Formula & Symmetry & System & Method & Remark & Result \\
\hline
MoS2Se2Ti & P3m1 & +4.5% (0001) biaxial strain & GFN1-xTB (tight binding) & doubtful: it relaxed to a cell whose proportions differ from the given one's by over 8% & DOS within ~0.2 eV of EF 0.291 states/eV per atom; E(ε) − E(0) 33.98 meV per atom; ⟨σ∥⟩ (tension positive) 5.894 GPa \\
GePtSi & I-4m2 & - & LDA & - & DOS within ~0.2 eV of EF 0.458 states/eV per atom; average Fermi velocity 7.253 10⁵ m/s \\
Ba3P & P63/mcm & - & MS2 & - & DOS within ~0.2 eV of EF 1.041 states/eV per atom \\
Pb4Pt & Ccce & - & PBEsol & - & DOS within ~0.2 eV of EF 0.477 states/eV per atom \\
As2Ru2Sr & I4/mmm & -3% axial strain in the [100] direction & r2SCAN & - & DOS within ~0.2 eV of EF 0.358 states/eV per atom; E(ε) − E(0) 7.511 meV per atom; uniaxial stress (+ tensile, − compressive) -3.741 GPa \\
Rh2Pt & R32 & - & WC & - & DOS within ~0.2 eV of EF 1.965 states/eV per atom \\
CSi3 & Fmm2 & - & PBE & - & DOS within ~0.2 eV of EF 0.121 states/eV per atom \\
CN3Nb2Ti2 & Pmmm & +2% (100) biaxial strain & LDA & doubtful: the k-mesh, or the interpolation on it, may be too coarse & DOS within ~0.2 eV of EF 0.405 states/eV per atom \\